Simulation summary

PBEsol on r²SCAN geometries run on TiSi2 (Cmcm), vacancy-assisted Au migration, Si-site substitution plus Si vacancy, a < c < b cell convention (remark: the same calculation in r2SCAN missed its lab check) finished: activation energy of diffusion at a fixed vacancy concentration = 1.17 eV
RPBE on r²SCAN geometries run on ZrC (Fm-3m), vacancy-assisted Cd migration, substitutional on the C site, paired with V_C (remark: the same calculation in r2SCAN missed its lab check) finished: activation energy of diffusion at a fixed vacancy concentration = 3.01 eV
RPBE on r²SCAN geometries run on Ta2C (P-3m1), Re migration by the vacancy mechanism, on Ta's site, paired with a vacancy of Ta (remark: the same calculation in r2SCAN missed its lab check; a structure wasn't relaxed in its final electronic state) finished: activation energy of diffusion at a fixed vacancy concentration = 3.54 eV
optB86b-vdW on r²SCAN geometries run on RhSi (Pnma), vacancy-assisted Fe migration, Rh-substitutional, in a pair with V_Rh, axes chosen so that c > a > b (remark: the same calculation in r2SCAN missed its lab check; an upper bound) finished: activation energy of diffusion at a fixed vacancy concentration = 2.45 eV